Within DFT-HSE06, GaIn3P3As (#8) is found to have an energy at which optical absorption first reaches 10 per micrometre of 2.512 eV, an optical reflectivity at a wavelength of 589 nm of 31.23 %, a refractive index at 589 nm of 3.520, an imaginary refractive index (589 nm) of 0.209, a refractive index at 193 nm of 1.804 and an imaginary refractive index (193 nm) of 2.762.
ZrCaO3 (#38) (with the lattice vectors of PbZrO3) was studied in DFT-r2SCAN, where its energy at which optical absorption first reaches 10 per micrometre equals 5.069 eV, its optical reflectivity at a wavelength of 589 nm equals 12.02 %, its refractive index at 589 nm equals 2.061, its imaginary refractive index (589 nm) equals 0.000, its refractive index at 193 nm equals 2.624 and its imaginary refractive index (193 nm) equals 1.416. Experiment gives unstrained ZrCaO3 (orthorhombic perovskite, Pnma) a refractive index of 2.05 (at 589 nm, least principal value).
Within DFT-r2SCAN, Sr2HfTiO6 (P4/mmm) (at 7.5 GPa) is found to have an energy at which optical absorption first reaches 10 per micrometre of 3.725 eV, an optical reflectivity at a wavelength of 589 nm of 15.02 %, a refractive index at 589 nm of 2.265, an imaginary refractive index (589 nm) of 0.000, a refractive index at 193 nm of 2.268 and an imaginary refractive index (193 nm) of 0.603.
AlLuZnSe4 (#82) (under 2 GPa) was studied in DFT-r2SCAN, where its energy at which optical absorption first reaches 10 per micrometre equals 3.159 eV, its optical reflectivity at a wavelength of 589 nm equals 25.52 %, its refractive index at 589 nm equals 3.042, its imaginary refractive index (589 nm) equals 0.000, its refractive index at 193 nm equals 2.049 and its imaginary refractive index (193 nm) equals 2.262.
Al2LuLaO6 (#164) was studied in DFT-PBEsol, where its energy at which optical absorption first reaches 10 per micrometre equals 4.628 eV, its optical reflectivity at a wavelength of 589 nm equals 12.52 %, its refractive index at 589 nm equals 2.095, its imaginary refractive index (589 nm) equals 0.000, its refractive index at 193 nm equals 2.552 and its imaginary refractive index (193 nm) equals 0.906.
NaCsPo (#129) was studied in mBEEF, where its energy at which optical absorption first reaches 10 per micrometre equals 3.071 eV, its optical reflectivity at a wavelength of 589 nm equals 18.06 %, its refractive index at 589 nm equals 2.476, its imaginary refractive index (589 nm) equals 0.066, its refractive index at 193 nm equals 1.119 and its imaginary refractive index (193 nm) equals 1.321.
Within DFT-PBEsol, LiNbO3-type ZnGeO3 (R3c) is found to have an energy at which optical absorption first reaches 10 per micrometre of 3.461 eV, an optical reflectivity at a wavelength of 589 nm of 16.02 %, a refractive index at 589 nm of 2.334, an imaginary refractive index (589 nm) of 0.025, a refractive index at 193 nm of 2.283 and an imaginary refractive index (193 nm) of 0.695.
MgGeF6 (P-31c) (on the lattice of MgTiF6) was studied in DFT-HSE06, where its energy at which optical absorption first reaches 10 per micrometre equals 8.992 eV, its optical reflectivity at a wavelength of 589 nm equals 2.380 %, its refractive index at 589 nm equals 1.365, its imaginary refractive index (589 nm) equals 0.000, its refractive index at 193 nm equals 1.427 and its imaginary refractive index (193 nm) equals 0.000.